Calculated properties

crystal, space group, system, method, remark, result
Sb substituting for one Si atom at a depth of 4.4 Å in Si-terminated tetragonal WSi₂(112), -, -, rev-vdW-DF2, -, height of Sb above the clean surface's top atoms -4.33 Å; displacement of Sb from the lattice site 0.09 Å; distance from Sb to the nearest W 2.66 Å; distance from Sb to the nearest Si 2.71 Å; Bader charge of Sb 0.03 e; largest displacement of a host atom 0.26 Å
amorphous Ga-Zn oxide (Ga:Zn = 5:1), -, "O atom (bonded to 3 Ga and 1 Zn; 2.67 Å from the defect) at an O vacancy holding one H (charge -1; as H on metal; the missing O was bonded to 3 Ga; nearest metals Ga at 1.5 Å, Ga at 1.7 Å, Ga at 2.1 Å, Ga at 3.2 Å and Ga at 3.4 Å)", r2SCAN, "such values missed their lab check; a learned potential made the glass; metals trap two of the electrons, and in HSE06 such forms are almost never as stable as charge +1", quadrupole coupling C_Q of ¹⁷O 4.31 MHz; field-gradient asymmetry η 0.60
an isolated pair of neutral Na and Bi atoms, -, "lowest electronic state found, classical scattering by the repulsive part of the potential, by centre-of-mass energy", scalar-relativistic MP2, not checked against measurements, momentum-transfer cross section (at 100 eV) 4.00 Å²
β-Si3N4, P63/m, "vacancy of N next to a vacancy of Si, on the N site with 3 Si neighbours at a mean 1.74 Å, net spin 1 μB at charge 0 and 0 μB at charge -1, in a metastable form at charge 0", HSE06, such energies were too low in their lab check, vertical emission energy if radiative (electron capture at charge 0) 3.67 eV; vertical photoionization energy (electron release from charge -1) 5.36 eV; vertical emission energy if radiative (hole capture at charge -1) 0.41 eV; vertical photoionization energy (hole release from charge 0) 2.10 eV
"silicon (100) surface, 2×1 dimer reconstruction, with one chlorine atom on each dimer atom", -, "reaction BCl3 → BCl2* + Cl* (opening one of the surface's Si-Si bonds), surface cell area 1.18 nm²", rev-vdW-DF2//r²SCAN+rVV10, not checked against measurements, reaction energy (from the separated reactants to the adsorbed products) 1.62 eV
amorphous In-Zn oxide (In:Zn = 5:1), -, "In atom (neighbours O at 2.10, 2.15, 2.18 and 2.19 Å; nearest metal In at 3.15 Å; 2.02 Å from the defect) with the most spin in its sphere at an O vacancy (charge +1; the missing O was bonded to 3 In; nearest metals In at 2.0 Å, In at 2.0 Å, In at 2.3 Å, Zn at 3.4 Å and Zn at 3.5 Å)", r2SCAN, a learned potential made the glass; it may ionize in a larger cell; this form is never the stable one in HSE06, net s spin on the atom (in its PAW sphere) 0.088 electrons; net p spin on the atom (in its PAW sphere) 0.054 electrons; net d spin on the atom (in its PAW sphere) 0.003 electrons
the gas-phase reaction CH3N(CH3)CH2CHNCH3 → HN(CH3)2 + CH2CHNCH2, -, -, optB88-vdW//PBE0-D3(BJ), not checked against measurements, reaction enthalpy at 298 K 74.9 kJ/mol
the gas-phase ion-pair formation e⁻ + Ti(SH)2 → Ti(SH)⁺ + SH⁻ + e⁻, -, -, PBE0-D3(BJ)//ωB97X-D3(BJ), not checked against measurements, thermochemical threshold energy at 0 K 8.21 eV
pseudomorphic Fe film on Ir(111), -, -, PBEsol, the same calculation in r2SCAN+rVV10 missed its lab check on wetting; a layer relaxed to another structure in this method, energy per atom to add monolayer 2 from the unstrained bulk metal 0.12 eV; energy per atom to add monolayer 3 from the unstrained bulk metal 0.27 eV
amorphous Ga-Zn oxide (Ga:Zn = 1:5), -, "Zn atom (bonded to 4 O at 1.97 to 2.00 Å), defect-free, quenched sample 1", r²SCAN with semicore states, such values missed their lab check; a learned potential made the glass, quadrupole coupling C_Q of ⁶⁷Zn 11.6 MHz
initially clean Cu(111) after adsorption of 6.1 N atoms per nm², -, 0.66 nm² supercell, r²SCAN+rVV10, "a rebuilt layer, which a real surface needn't reach; from a provisional projection", mean N-Cu ICOHP (added N bonded to 5 Cu) -2.53 eV; mean N-Cu bond order ICOBI (added N bonded to 5 Cu) 0.32
interstitial Mo inside the layer in free-standing monolayer 2H-MoS2, -, -, HSE06, the same atoms are lower as another defect; such values missed their lab check, transition level above valence band (+1/0) 0.42 eV; transition level below conduction band (+1/0) 1.80 eV; transition level relative to the vacuum level (+1/0) -5.95 eV; transition level above valence band (0/-1) 2.24 eV; transition level below conduction band (0/-1) -0.02 eV; transition level relative to the vacuum level (0/-1) -4.14 eV
diamond (C), -, "native C interstitial (Cᵢ), charge +1, spin 1/2, about D2 symmetry, nucleus: C with 3 C at 1.28 to 1.41 Å, part of the defect and with the most spin, mean of 2 alike", PBEsol on HSE06 geometries, -, isotropic ¹³C hyperfine coupling a 19.4 MHz; axial ¹³C hyperfine coupling b (A∥ = a + 2b) 39.2 MHz; net spin on the atom (in its Voronoi cell) 0.320 electrons
B_P in free-standing monolayer phosphorene, -, -, r²SCAN+rVV10, such values missed their lab check, transition level above valence band (0/-1) 1.16 eV; transition level below conduction band (0/-1) -0.13 eV; transition level relative to the vacuum level (0/-1) -4.04 eV
"tetragonal (P42/nmc) HfO₂ doped with Sn on 3.12% of the cation sites, plus uncompensated vacancies on 3.12% of the O sites", -, "zero pressure, one Hf₃₁SnO₆₂ SQS", LDA, not checked against measurements, computed band gap (counting any defect levels) 1.68 eV
gas-phase reaction SnHMe3 → SnHMe2 + Me, -, -, a collision-limit estimate on r²SCAN-D4//PBE0-D3(BJ), not checked against measurements, log10 of an upper bound on the high-pressure rate constant in s⁻¹ (200 °C) -10.7; log10 of an upper bound on the high-pressure rate constant in s⁻¹ (300 °C) -5.6; log10 of an upper bound on the high-pressure rate constant in s⁻¹ (400 °C) -2.0
reaction Al(CH3CH(CH2)CH3)3Cl* + NiCl* → Al(CH3CH(CH2)CH3)2Cl* + Ni(CH3CH(CH2)CH3)Cl* on Al/Ni-terminated NiAl(110), -, -, rev-vdW-DF2, this method puts whole depositions too far uphill, reaction energy (each species adsorbed separately) -1.03 eV
MgIn, P4/mmm, -, r²SCAN + spin-orbit coupling, not checked against measurements, "product ρλ of resistivity and mean free path (constant mean free path, along a) 7.92 ×10⁻¹⁶ Ω m²; product ρλ of resistivity and mean free path (constant mean free path, along c) 8.84 ×10⁻¹⁶ Ω m²; product ρλ of resistivity and mean free path (constant mean free path, averaged over directions) 8.21 ×10⁻¹⁶ Ω m²"
"wz-Al₀.₇₅Sc₀.₂₅N:Zn,Zr with 4.17% Zn and 4.17% Zr as percentages of all cation sites", -, "fully relaxed, single Al₃₂Sc₁₂Zr₂Zn₂N₄₈ SQS, single domain", r²SCAN+rVV10, -, clamped-ion piezoelectric constant e33 -0.54 C/m²; internal-strain part of the piezoelectric constant e33 2.91 C/m²; clamped-ion elastic constant C33 377 GPa
Ge, -, "H interstitial defect paired with a C substitutional (Hᵢ–C_Ge), M_tot = 1 μ_B at q = 0, M_tot = 0 μ_B at q = -1, metastable state at q = -1", r²SCAN + one-dimensional multiphonon theory with HSE06 coupling, "from an extrapolated curve; other routes probably dominate; such values missed their lab check badly, and real capture can be far faster", direct multiphonon capture cross-section at 300 K (hole capture at charge -1) 9.8e-15 cm²
O vacancy with added F near the amorphous SiO₂/amorphous InGaZnO₄ interface (model 2), -, "in the amorphous InGaZnO₄, 6.4 Å away from interface 2", HISS, one site in one model; shallow levels aren't counted, stable charge across the gap of amorphous InGaZnO4 1 e
dissociative electron attachment to gas-phase C₂H₃ producing CH₂⁻ and CH, -, parent molecule: vinyl radical, r²SCAN-D4//ωB97X-D3(BJ), not checked against measurements, thermochemical threshold energy at 0 K 6.59 eV
amorphous InGaZnO4 (cooled at 3 K/ps), -, "Zn atom (neighbours O at 1.92, 2.10 and 2.11 Å; H at 1.58 Å; nearest metal Ga at 2.94 Å; 1.58 Å from the defect) at an O vacancy holding one H (charge -1; as H on metal; the missing O was bonded to 1 Ga and 3 Zn; nearest metals Zn at 2.0 Å, Ga at 2.0 Å, In at 2.1 Å, Zn at 2.8 Å and Ga at 2.9 Å)", LAK ΔSCF on r²SCAN geometries, "not checked against measurements; a learned potential made the glass; metals trap two of the electrons, and in HSE06 such forms are almost never as stable as charge +1; without the cell's charged background, about 0.2 eV higher per unit of positive charge", core-level Zn 2p binding-energy shift (relative to its element's mean in the defect-free film) 0.19 eV
the gas-phase reaction CH3 → CH2 + H, -, -, a collision-limit estimate on CCSD(T)//PBE0-D3(BJ), not checked against measurements, log10 of an upper bound on the high-pressure rate constant in s⁻¹ (200 °C) -34.1; log10 of an upper bound on the high-pressure rate constant in s⁻¹ (300 °C) -25.2; log10 of an upper bound on the high-pressure rate constant in s⁻¹ (400 °C) -19.0
non-crystalline In–Ga–Zn oxide with [In]:[Ga]:[Zn] = 2:3:1, -, "O atom (bonded to 2 In and 2 Zn; 3.77 Å from the defect) at an O vacancy holding two H (charge +2; as one H on metal and a hydroxyl; the missing O was bonded to 2 In, 1 Ga and 1 Zn; nearest metals Ga at 1.8 Å, In at 2.2 Å, Zn at 2.5 Å, In at 2.5 Å and In at 3.6 Å)", HSE06 on r²SCAN geometries, such values missed their lab check; a learned potential made the glass, quadrupole coupling C_Q of ¹⁷O -1.54 MHz
Mo(NMe2)4 adsorbed on bare RuO2(110), -, "coverage 0.85 per nm², intact", r²SCAN+rVV10, "this method missed its lab check; the slab's magnetism is unchecked; the slab's magnetism is probably much exaggerated; at best metastable, as a reacted form is lower in r2SCAN+rVV10", adsorption energy (negative if bound) -4.43 eV
"SiOCH model surface of methylated a-SiO₂ (2.8 Si-CH₃/nm², 1.4 OH/nm²)", -, "reaction O-H* + SiMe2Cl2 → O-SiMe2Cl* + HCl (SiMe2Cl2 = dichlorodimethylsilane), surface cell area 1.45 nm²", ωB97M-V//r²SCAN+rVV10, not checked against measurements; one patch of a glass that a learned potential made; the slab may have a lower form, reaction energy (from the separated reactants to the adsorbed products) -0.79 eV; reaction energy (from the separated reactants to the separated products) -0.48 eV; desorption energy of the gaseous product 0.31 eV
"CHCHCHCHC(ads) → CHCHCH(ads) + CHC(ads) on PtSi(011) with Si termination, axes b < a < c", -, -, optB88-vdW//rev-vdW-DF2, not checked against measurements; the surface itself rearranges, reaction energy (each species adsorbed separately) 0.43 eV
dissociative ionization of gas-phase IF₅ by electron impact to give IF₄⁺ + F + 2e⁻, -, -, r²SCAN-D4//ωB97X-D3(BJ), not checked against measurements, thermochemical threshold energy at 0 K 13.52 eV
asymmetric 33.6° grain boundary (-2 -13 5)/(-3 -3 2) (Σ33) in CsCl-type ScAl, -, -, r²SCAN + Landauer transport, this method missed its lab check on pure metals' clean boundaries; a lower structure may exist; may depend on the cell's size; a form of nearly equal energy has another resistance, specific resistance 4.29 fΩ m²; mean electron reflection probability 62.1 %; Landauer conductance per area 0.1447 ×10¹⁵ S/m²
dissociative electron attachment to gas-phase FeI(CO)₄ producing FeI(CO)₃⁻ and CO, -, -, r²SCAN-D4//ωB97X-D3(BJ), not checked against measurements; the double hybrid and the other functionals disagree; a ground state's spin is unsure, thermochemical threshold energy at 0 K -1.59 eV
an isolated pair of neutral He and Sc atoms, -, "lowest electronic state found, relative to the separate atoms", scalar-relativistic MP2, not checked against measurements, interaction energy (0.25 Å apart) 700.6 eV; interaction energy (0.3 Å apart) 480.0 eV; interaction energy (0.35 Å apart) 336.4 eV; interaction energy (0.4 Å apart) 240.8 eV; interaction energy (0.45 Å apart) 176.2 eV; interaction energy (0.5 Å apart) 132.0 eV